Computed values

reaction Si3H8* → SiH3SiH2* + SiH3* on Mo/Si-terminated tetragonal MoSi2(110) by rev-vdW-DF2 (remark: this method missed its lab check; it probably has a faster way to split) -> apparent activation energy relative to the gas-phase reactant -3.15 eV